AbA BcB AbA BcB polytype of 4-layer MoS2, site order: bottom to top, uppercase = anion
functional: LDA
remark: not checked against measurements; the LDA lacks long-range dispersion
binding energy per pair of adjacent layers: 12.63 meV/Å^2

4L WS2 (AbA-CaC-BcB-CbC), site order: bottom to top, uppercase = anion
functional: r2SCAN+rVV10
remark: not checked against measurements
binding energy per pair of adjacent layers: 22.34 meV/Å^2
electrostatic potential step Δφ across the slab (vacuum above minus below): 108.9 mV
perpendicular 2D polarization P⊥ (positive from bottom to top): 0.964 pC/m

2D heterojunction of monolayer BN and polar α-In2Se3-structured monolayer In2Te3, √3×√3 on 1×1 cells, rotated by 30°, the polar layer strained to fit, the polar layer's dipole towards BN, which lies on its fourfold side
functional: optB86b-vdW
remark: not checked against measurements
interlayer binding energy: 16.73 meV/Å^2
interlayer gap Δz between the interfacial atomic planes: 3.570 Å
out-of-plane electrostatic potential difference Δφ, vacuum above minus below: 1.046 V

WS2 monolayer on a polar CuInP2S6 monolayer, commensurate 2×2 on 1×1 cell with the polar layer strained, its dipole moment away from WS2, contact on the side without Cu
functional: optB86b-vdW
remark: not checked against measurements
interlayer binding energy: 19.34 meV/Å^2
interlayer gap Δz between the interfacial atomic planes: 3.270 Å
out-of-plane electrostatic potential difference Δφ, vacuum above minus below: -0.415 V

stack of α-In2Se3-type In2S3 (fourfold side down), α-In2Se3-type In2S3 (fourfold side up) and α-In2Se3-type In2S3 (fourfold side down) (bottom to top) in AbBcA BaCcB CaAbC stacking, site order: bottom to top, uppercase = anion
functional: LDA
remark: not checked against measurements; the LDA lacks long-range dispersion
binding energy per pair of adjacent layers: 9.71 meV/Å^2

bilayer of MoSSe (S-Mo-Se from the bottom) sliding from AbA BcB to AbA CaC stacking, site order: bottom to top, uppercase = anion
functional: LDA
remark: not checked against measurements; the LDA lacks long-range dispersion
interlayer binding energy (in AbA BcB stacking): 13.70 meV/Å²

bilayer of MoSSe (Se-Mo-S from the bottom) on MoSe2 sliding from AbA BcB to AbA CaC stacking, site letters run upward, cations lowercase and anions uppercase, layers constrained to equal in-plane lattice constants
functional: rev-vdW-DF2
remark: not checked against measurements; sensitive to the choice of valence shells
interlayer binding energy for AbA CaC stacking: 22.41 meV/Å^2
interlayer sliding barrier starting from the AbA CaC configuration: 16.70 meV per unit cell
sliding energy barrier per unit area from AbA CaC stacking: 1.815 meV/Å^2
sliding barrier (out of AbA BcB stacking): 15.76 meV per unit cell
maximum shear stress along the interlayer sliding path out of AbA CaC: 485 MPa

4-layer WSe2 nanosheet in an AbA-BcB-CaC-BcB arrangement, site order: bottom to top, uppercase = anion
functional: r2SCAN+rVV10
remark: not checked against measurements
binding energy per pair of adjacent layers: 21.82 meV/Å^2

parallel bilayer of WSi2N4 on MoSi2N4 sliding from AbBcBbA BcCaCcB to AbBcBbA CaAbAaC stacking, site letters run upward, cations lowercase and anions uppercase, layers constrained to equal in-plane lattice constants
functional: rev-vdW-DF2
remark: not checked against measurements; sensitive to the choice of valence shells
interlayer binding energy (in AbBcBbA CaAbAaC stacking): 23.07 meV/Å²
sliding barrier (out of AbBcBbA CaAbAaC stacking): 11.51 meV per unit cell
sliding barrier per area (out of AbBcBbA CaAbAaC stacking): 1.573 meV/Å²
sliding barrier (out of AbBcBbA BcCaCcB stacking): 11.45 meV per unit cell
peak interlayer shear stress (out of AbBcBbA CaAbAaC stacking): 470 MPa

bilayer of α-In2Se3-type Ga2S3 (fourfold side up) on α-In2Se3-type Ga2S3 (fourfold side down) sliding from AbBcA BcAaB to AbBcA CaBbC stacking, site order: bottom to top, uppercase = anion
functional: rev-vdW-DF2
remark: not checked against measurements; sensitive to the choice of valence shells
interlayer binding energy (in AbBcA BcAaB stacking): 17.37 meV/Å²
peak interlayer shear stress (out of AbBcA BcAaB stacking): 390 MPa

an antiparallel bilayer of SnS2 on GaS sliding from AbbA BaC to AbbA CbA stacking, sites lettered from the bottom, anions in capitals, strained to a common lattice
functional: rev-vdW-DF2
remark: not checked against measurements; sensitive to the choice of valence shells
interlayer binding energy (in AbbA CbA stacking): 16.44 meV/Å²
sliding barrier (out of AbbA CbA stacking): 16.70 meV per unit cell
sliding barrier per area (out of AbbA CbA stacking): 1.459 meV/Å²
sliding barrier (out of AbbA BaC stacking): 13.52 meV per unit cell
peak interlayer shear stress (out of AbbA CbA stacking): 344 MPa

4-layer stack of InSe in AbbA BccB CbbC AccA stacking, site order: bottom to top, uppercase = anion
functional: LDA
remark: not checked against measurements; the LDA lacks long-range dispersion
binding energy per pair of adjacent layers: 10.08 meV/Å^2

MoS2 monolayer on a polar CuGaP2Se6 monolayer, commensurate 2×2 on 1×1 cell with the polar layer strained, its dipole moment away from MoS2, contact on the side without Cu
functional: rev-vdW-DF2
remark: not checked against measurements
interlayer binding energy: 17.56 meV/Å^2
interlayer gap Δz between the interfacial atomic planes: 3.340 Å
out-of-plane electrostatic potential difference Δφ, vacuum above minus below: -0.409 V

2D heterojunction of monolayer SnSe2 and polar α-In2Se3-structured monolayer Ga2Se3, SnSe2 (1×1) on the four-coordinate face of the polar monolayer (1×1), the latter strained to match and polarized toward the interface
functional: optB86b-vdW
remark: not checked against measurements; rough, as the gap is nearly or fully closed
interlayer binding energy: 20.26 meV/Å^2
interlayer gap Δz between the interfacial atomic planes: 3.050 Å

parallel bilayer of SnSe2 sliding from AbC AbC to AbC BcA stacking, site order: bottom to top, uppercase = anion
functional: LDA
remark: not checked against measurements; the LDA lacks long-range dispersion
interlayer binding energy (in AbC AbC stacking): 13.83 meV/Å²

antiparallel bilayer of H-WTe2 on H-MoTe2 sliding from AbA BaB to AbA CbC stacking, site letters run upward, cations lowercase and anions uppercase, layers constrained to equal in-plane lattice constants
functional: rev-vdW-DF2
remark: not checked against measurements; sensitive to the choice of valence shells
interlayer binding energy for AbA BaB stacking: 23.97 meV/Å^2
interlayer sliding barrier starting from the AbA BaB configuration: 49.29 meV per unit cell
sliding energy barrier per unit area from AbA BaB stacking: 4.576 meV/Å^2
activation energy for interlayer sliding from AbA CbC stacking: 2.54 meV per unit cell
maximum shear stress along the interlayer sliding path out of AbA BaB: 835 MPa

a stack of MoSe2, WSe2 and WSe2 (bottom to top) in AbA BaB AcA stacking, sites lettered from the bottom, anions in capitals, strained to a common lattice
functional: LDA
remark: not checked against measurements; the LDA lacks long-range dispersion
binding energy per pair of adjacent layers: 12.98 meV/Å^2

a stack of α-In2Se3-type Ga2Se3 (fourfold side up), α-In2Se3-type Ga2Se3 (fourfold side up) and α-In2Se3-type Ga2Se3 (fourfold side down) (bottom to top) in AcBbA BaCcB CaAbC stacking, sites lettered from the bottom, anions in capitals
functional: LDA
remark: not checked against measurements; rough, as the gap is nearly or fully closed; the LDA lacks long-range dispersion
binding energy per pair of adjacent layers: 9.42 meV/Å^2

bilayer of H-WSTe (S-W-Te from the bottom) on MoSe2 sliding from AbA BaB to AbA CbC stacking, site letters run upward, cations lowercase and anions uppercase, layers constrained to equal in-plane lattice constants
functional: r2SCAN+rVV10
remark: not checked against measurements
interlayer binding energy for AbA BaB stacking: 21.64 meV/Å^2
interlayer sliding barrier starting from the AbA BaB configuration: 19.66 meV per unit cell
sliding energy barrier per unit area from AbA BaB stacking: 2.052 meV/Å^2
activation energy for interlayer sliding from AbA CbC stacking: 8.54 meV per unit cell
maximum shear stress along the interlayer sliding path out of AbA BaB: 466 MPa

monolayer PtSe2 on a polar monolayer of CuInP2Se6, √3×√3 on 1×1 cells, rotated by 30°, the polar layer strained to fit, the polar layer's dipole away from PtSe2, which lies on its side without the Cu
functional: r2SCAN+rVV10
remark: not checked against measurements
interlayer binding energy: 17.49 meV/Å^2
interlayer gap Δz between the interfacial atomic planes: 3.150 Å
out-of-plane electrostatic potential difference Δφ, vacuum above minus below: -0.550 V
transferred electron density Δn from the polar layer to PtSe2: 5.54 ×10¹² cm⁻²

parallel-aligned BN homobilayer undergoing in-plane interlayer translation from Ab Bc to Ab Ca registry, biaxial strain of +2%, stacking sequence read from the bottom up, capital letters denote anions
functional: LDA
remark: not checked against measurements; the LDA lacks long-range dispersion
interlayer binding energy: 10.34 meV/Å^2

2D heterojunction of monolayer WSe2 and polar α-In2Se3-structured monolayer In2S3, 30°-twisted 2×2-on-√3×√3 heterostructure, misfit strain in the polar layer, its tetrahedral side in contact, its dipole directed toward WSe2
functional: r2SCAN+rVV10
remark: not checked against measurements
interlayer binding energy: 14.76 meV/Å^2
interlayer gap Δz between the interfacial atomic planes: 3.460 Å
transferred electron density Δn from the polar layer to WSe2: -0.60 ×10¹² cm⁻²

an antiparallel bilayer of PtS2 sliding from AbC AcB to AbC BaC stacking, at -2% biaxial strain, sites lettered from the bottom, anions in capitals
functional: LDA
remark: not checked against measurements; the LDA lacks long-range dispersion
interlayer binding energy: 13.60 meV/Å^2

2L H-MoTe2 (parallel, AbA BcB → AbA CaC sliding), biaxial strain of -4%, stacking sequence read from the bottom up, capital letters denote anions
functional: rev-vdW-DF2
remark: not checked against measurements; sensitive to the choice of valence shells
interlayer binding energy: 23.26 meV/Å^2
sliding barrier ΔE: 17.98 meV per unit cell
sliding barrier per area ΔE/A: 1.815 meV/Å^2
peak interlayer shear stress τ_max: 470 MPa